Calculated properties

clean W(110) surface, surface W atom (bonded to 10 W, and to 3 C of the adsorbate; 0.1 Å above the adsorbate-free surface's top heavy atom) beside intact adsorbed acetylacetone (enol), coverage 0.88 per nm² by RPBE ΔSCF on r²SCAN+rVV10 geometries (remark: its lab check passed, but had no case like this) → core-level W 4f7/2 binding energy (from the Fermi level, calibrated to one measured line) 31.28 eV, core-level W 4f7/2 binding-energy shift (relative to the substrate's own line) -0.11 eV